DFT results

Crystal, Functional, Remark, Result
Cl-for-O substitution in amorphous In-Ga oxide with 3 In to every 1 Ga, DFT (r2SCAN), a learned potential made the glass; not checked against measurements; the sites that gave a value needn't be typical, "standard deviation over sites of the reaction energy for filling the O vacancy from ½Cl₂ (charge 0 when empty, +1 when filled, Fermi level at the CBM) 0.30 eV"
F on O's site in amorphous In-Zn oxide (In:Zn = 2:1), HSE06 (relaxed in HSE06), a learned potential made the glass; not checked against measurements; the sites that gave a value needn't be typical, "standard deviation over sites of the reaction energy for filling the O vacancy from ½F₂ (charge 0 when empty, +1 when filled, Fermi level at the CBM) 0.58 eV"
F_O in a-InGaZnO₄, DD-PBE0, a learned potential made the glass; not checked against measurements, "standard deviation over sites of the reaction energy for filling the O vacancy from ½F₂ (charge 0 when empty, +1 when filled, Fermi level at the CBM) 0.42 eV; standard deviation over sites of the reaction energy for filling the O vacancy from ½F₂ (charge +2 when empty, +1 when filled, Fermi level at the CBM) 0.47 eV"
F on O's site in amorphous In-Zn oxide (In:Zn = 1:1), hybrid DFT (HSE06), a learned potential made the glass; not checked against measurements, "standard deviation over sites of the reaction energy for filling the O vacancy from ½F₂ (charge +2 when empty, +1 when filled, Fermi level at the CBM) 0.33 eV"
"nitrogen incorporated in place of oxygen in an amorphous oxide of In, Ga and Zn in the atomic ratio 3:2:1", HSE06 (relaxed in HSE06), "a learned potential made the glass; not checked against measurements, and a related check on crystals missed", "standard deviation over sites of the reaction energy for filling the O vacancy from ½N₂ (charge 0 when empty, -1 when filled, Fermi level at the CBM) 0.49 eV; standard deviation over sites of the reaction energy for filling the O vacancy from ½N₂ (charge +2 when empty, -1 when filled, Fermi level at the CBM) 0.66 eV"
"fluorine incorporated in place of oxygen in an amorphous oxide of In, Ga and Zn in the atomic ratio 2:1:1", HSE06 (relaxed in HSE06), a learned potential made the glass; not checked against measurements, "standard deviation over sites of the reaction energy for filling the O vacancy from ½F₂ (charge 0 when empty, +1 when filled, Fermi level at the CBM) 0.30 eV; standard deviation over sites of the reaction energy for filling the O vacancy from ½F₂ (charge +2 when empty, +1 when filled, Fermi level at the CBM) 0.42 eV"
Cl-for-O substitution in amorphous In-Ga oxide with 1 In to every 1 Ga, HSE06 (relaxed in HSE06), a learned potential made the glass; not checked against measurements; the sites that gave a value needn't be typical, "standard deviation over sites of the reaction energy for filling the O vacancy from ½Cl₂ (charge 0 when empty, +1 when filled, Fermi level at the CBM) 0.54 eV"
"nitrogen incorporated in place of oxygen in an amorphous oxide of In, Ga and Zn in the atomic ratio 4:1:1", DD-PBE0, "a learned potential made the glass; not checked against measurements, and a related check on crystals missed; the sites that gave a value needn't be typical", "standard deviation over sites of the reaction energy for filling the O vacancy from ½N₂ (charge +2 when empty, -1 when filled, Fermi level at the CBM) 0.58 eV"
"chlorine incorporated in place of oxygen in an amorphous oxide of In, Ga and Zn in the atomic ratio 1:2:1", HSE06 (relaxed in HSE06), a learned potential made the glass; not checked against measurements; the sites that gave a value needn't be typical, "standard deviation over sites of the reaction energy for filling the O vacancy from ½Cl₂ (charge 0 when empty, +1 when filled, Fermi level at the CBM) 0.60 eV; standard deviation over sites of the reaction energy for filling the O vacancy from ½Cl₂ (charge +2 when empty, +1 when filled, Fermi level at the CBM) 0.55 eV"
Cl on O's site in amorphous In2O3, HSE06 (relaxed in HSE06), a learned potential made the glass; not checked against measurements; the sites that gave a value needn't be typical, "standard deviation over sites of the reaction energy for filling the O vacancy from ½Cl₂ (charge +2 when empty, +1 when filled, Fermi level at the CBM) 0.26 eV"
"chlorine incorporated in place of oxygen in an amorphous oxide of In, Ga and Zn in the atomic ratio 1:1:4", DFT (r2SCAN), a learned potential made the glass; not checked against measurements; the sites that gave a value needn't be typical, "standard deviation over sites of the reaction energy for filling the O vacancy from ½Cl₂ (charge 0 when empty, +1 when filled, Fermi level at the CBM) 0.16 eV; standard deviation over sites of the reaction energy for filling the O vacancy from ½Cl₂ (charge +2 when empty, +1 when filled, Fermi level at the CBM) 0.26 eV"